Computed values

With sX-LDA, we obtain for AlGaBAs3 in Cm a calculated band gap of 1.1 eV.
Calculations on Cu6Pt5Ni3Co2 in P1 with HSE06 yield a calculated band gap of 0.0 eV.
With r2SCAN+D3(BJ), we obtain for a 2D form of V3S2 in I4/mmm (2 layers thick) a calculated band gap of 0.0 eV.
With HISS, we obtain for Ag2CdI4 in I-42m a calculated band gap of 3.4 eV.
Calculations on the (100) surface of K3InBr4 in I4/mmm (16.3 Å film) with HSE06 yield a calculated band gap of 3.3 eV.
With r2SCAN+SOC, we obtain for the (100) surface of Sr2Cu2Zn in Immm (8.5 Å film) a calculated band gap of 0.0 eV.
Calculations on a (10-10)-oriented surface of Rh2V3Ta3 in R32 (6.0 Å thick) with r2SCAN+SOC yield a calculated band gap of 0.0 eV.
Calculations on a (11-20)-oriented surface of AlCuAg2Sc4 in R-3m (9.5 Å thick) with HISS yield a calculated band gap of 0.0 eV.
Calculations on a 2D form of MnTe2S6 in C2/m (2 layers thick) with HSE06 yield a calculated band gap of 0.2 eV.
With rVV10, we obtain for a (11-20)-oriented surface of YLaO2 in R-3m (13.4 Å thick) a calculated band gap of 0.0 eV.
Calculations on a (101)-oriented surface of NiRu4Y5 in P4/mmm (13.2 Å thick) with MVS yield a calculated band gap of 0.0 eV.
Calculations on a (110)-oriented surface of Al5Co4Ta in P4/mmm (6.0 Å thick) with HSE06 yield a calculated band gap of 0.0 eV.
Calculations on the (101) surface of Cu2CoBr4 in I-42m (4.9 Å film) with HSE06 yield a calculated band gap of 3.0 eV.
Calculations on the (110) surface of Mo5Pt4 in I4/mmm (11.8 Å film) with r2SCAN+SOC yield a calculated band gap of 0.0 eV.
Calculations on a (100)-oriented surface of Ni2CaSiAs in I4mm (4.0 Å thick) with HSE06 yield a calculated band gap of 0.0 eV.
With HISS, we obtain for a (001)-oriented surface of GaIn2Sb3 in C2/m (16.8 Å thick) a calculated band gap of 0.0 eV.
With PBEsol, we obtain for Pd2PtFe2Mn in P-1 a calculated band gap of 0.0 eV.
Calculations on a (101)-oriented surface of Hf2La2O5Se2 in I4/mmm (8.0 Å thick) with r2SCAN+rVV10 yield a calculated band gap of 2.2 eV.
Calculations on a (110)-oriented surface of Hf2CN in P4/nmm (4.6 Å thick) with AM05 yield a calculated band gap of 0.0 eV.
Calculations on MgPo in F-43m with HSE06 yield a calculated band gap of 1.8 eV.
When NiV3 (Pm-3n) is measured, the band gap is 0 eV (A15, a metal, no gap). Calculations on NiV3 in Pm-3n with HSE06 yield a calculated band gap of 0.0 eV.
With PBEsol, we obtain for a (001)-oriented surface of Cu4Ni3Hf2 in C2/m (12.0 Å thick) a calculated band gap of 0.0 eV.
With HISS, we obtain for a (110)-oriented surface of Ag2Pt3 in I4/mmm (3.9 Å thick) a calculated band gap of 0.0 eV.
Calculations on a (010)-oriented surface of ZnCsAs in C2/m (6.3 Å thick) with HSE12s yield a calculated band gap of 1.3 eV.
With HSE06, we obtain for a (10-10)-oriented surface of AlPt5 in P-62m (8.3 Å thick) a calculated band gap of 0.0 eV.
Calculations on a (100)-oriented surface of Ga3Ni2Ca2 in C2/m (4.5 Å thick) with r²SCAN yield a calculated band gap of 0.0 eV.
With MVS, we obtain for a (001)-oriented surface of V3Ti in Cmcm (6.3 Å thick) a calculated band gap of 0.0 eV.
Calculations on a (100)-oriented surface of AgRbI2 in I-4m2 (4.5 Å thick) with HSE06 yield a calculated band gap of 3.5 eV.
Calculations on InYSe3 in Cm with AK13 yield a calculated band gap of 1.5 eV.
Calculations on a (010)-oriented surface of CrV in Cmmm (4.1 Å thick) with LDA (VWN) yield a calculated band gap of 0.0 eV.
With HSE12s, we obtain for the (001) surface of TlI3 in Pnma (9.6 Å film) a calculated band gap of 2.7 eV.
With HSE06, we obtain for a (001) film of Ni2PtF8 (about 8 Å thick (on the ordered crystal's own axes)) (remark: not the ground state) a calculated band gap of 3.7 eV.